First-principles data

With r2SCAN+rVV10, we obtain for rhombohedral LaBiO3 (lanthanum bismuth oxide) in #161 a net magnetic moment μ of 0.00 μ_B/atom.
Calculations on SrTb2O4 in Pnma with r2SCAN (remark: 4f moments left out) yield a net magnetic moment μ of 0.00 μ_B/atom.
Calculations on ζ-diniobium pentoxide with r2SCAN yield a net magnetic moment μ of 0.00 μ_B/atom.
With r2SCAN, we obtain for Co16Si7Ta6 G phase (remark: the magnetic order is undecided) a net magnetic moment μ of 0.00 μ_B/atom.
With r2SCAN, we obtain for rhombohedral Ti-Mo compound Ti2Mo3 in #166 a net magnetic moment μ of 0.00 μ_B/atom.
Calculations on rhombohedral B3O9ScSr3 in #148 with r2SCAN yield a net magnetic moment μ of 0.00 μ_B/atom.
Calculations on orthorhombic TaNi2Te2 (tantalum nickel telluride) in #62 with r2SCAN+rVV10 yield a net magnetic moment μ of 0.00 μ_B/atom.
Calculations on monoclinic uranyl pyrovanadate (U2V2O11) in #14 with r2SCAN yield a net magnetic moment μ of 0.00 μ_B/atom.
Calculations on hexagonal La3ZnCrS7 (lanthanum zinc chromium sulfide) in #173 with r2SCAN yield a net magnetic moment μ of 0.00 μ_B/atom.
Calculations on Sr2PtN2 in I4/mmm with r2SCAN yield a net magnetic moment μ of 0.00 μ_B/atom.
Calculations on tetragonal Mn-Ga-Al compound Mn3Ga2Al2 in #139 with r2SCAN yield a net magnetic moment μ of 0.49 μ_B/atom.
Calculations on orthorhombic CaZnO2 (calcium zinc oxide) in #26 with HSE06 yield a net magnetic moment μ of 0.00 μ_B/atom.